Calculated properties

crystal  symmetry  system  method  remark  result
L12 Cu3Au  -  point defect Au(Cu)^0, 32-atom cell  PBE  -  D(E) averaged from about 0.4 eV below to about 0.4 eV above E_F 0.304 states/eV per atom
Ti5Ni2PdSi8  #6  -  WC  -  D(E) averaged from about 0.4 eV below to about 0.4 eV above E_F 0.453 states/eV per atom
Mg2Sn2As3  R3m  neutral Mg-on-Sn antisite (6-fold site), 28-atom cell  r²SCAN  -  D(E) averaged from about 0.4 eV below to about 0.4 eV above E_F 0.280 states/eV per atom
α-zirconium  -  point defect V(Zr)^0, 36-atom cell  PBE  -  D(E) averaged from about 0.4 eV below to about 0.4 eV above E_F 1.145 states/eV per atom
NbWS3Te  #156  -  r²SCAN  doubtful  D(E) averaged from about 0.4 eV below to about 0.4 eV above E_F 0.461 states/eV per atom
TaSiC2  #186  point defect Si(C)^0 (next to 1 Si and 3 Ta), 32-atom cell  PBE  -  D(E) averaged from about 0.4 eV below to about 0.4 eV above E_F 0.306 states/eV per atom
Td-tungsten(IV) telluride  -  -  PBE  -  D(E) averaged from about 0.4 eV below to about 0.4 eV above E_F 0.284 states/eV per atom
Fe6SnGe2Si3  P3m1  -  r²SCAN  -  D(E) averaged from about 0.4 eV below to about 0.4 eV above E_F 0.605 states/eV per atom; spin polarisation in the vicinity of the Fermi level -16.04 %; maximum spin magnetic moment on a single atom 2.044 Bohr magnetons
CuIr  #123  -  r²SCAN  -  D(E) averaged from about 0.4 eV below to about 0.4 eV above E_F 1.322 states/eV per atom; enthalpy of mixing ΔH_mix with respect to pure Fm-3m iridium and Fm-3m copper 263.1 meV/atom
3R-silver nickel oxide  -  point defect Ge(Ni), 25% Ge  LDA  -  D(E) averaged from about 0.4 eV below to about 0.4 eV above E_F 0.641 states/eV per atom; total spin moment per cell 0.000 Bohr magnetons; maximum spin magnetic moment on a single atom 0.000 Bohr magnetons
Cs2TaCl6  #225  point defect Nb(Ta), 1 in 4  r²SCAN  doubtful: the average over energy may be far from the value at the Fermi level itself, and can even change the other way  D(E) averaged from about 0.4 eV below to about 0.4 eV above E_F 0.556 states/eV per atom
WTiO4  #65  -  PBEsol  doubtful: the average over energy may be far from the value at the Fermi level itself, and can even change the other way  D(E) averaged from about 0.4 eV below to about 0.4 eV above E_F 0.540 states/eV per atom